Computed values

Crystal; Space group; expt.; Theory; Remark; Result
NaTl2; P6/mmm; -; r²SCAN; -; E_form -0.10 eV per atom
NaOH·3H2O; Pc; -; r2SCAN+rVV10; -; E_form -1.17 eV per atom
UPt; Cmcm; UPt (phase not stated): band gap = 0 eV (a metal, no gap); r²SCAN; -; calculated energy band gap 0.00 eV
Li2Mg2V3F12; P-31m; -; r2SCAN+U; the magnetic order is undecided; total magnetic moment per atom 0.16 μB/atom
Ba2TiVO6; P4/mmm; -; r²SCAN; -; total magnetic moment per atom 0.10 μB/atom
BaPtGe2Sb; I4mm; -; r²SCAN; -; E_form -0.71 eV per atom
Lu2PaS4; P2/m; -; r²SCAN; the magnetic order is undecided; "maximum local moment m_max 0.91 Bohr magnetons; volume magnetization μ_0M 0.10 T; absolute DOS spin polarization at E_F 21 %; energy by which FM order is favored over the best competing order 2 meV per magnetic atom"
TlAgSe; Pnma; -; HSE06; -; calculated energy band gap 1.16 eV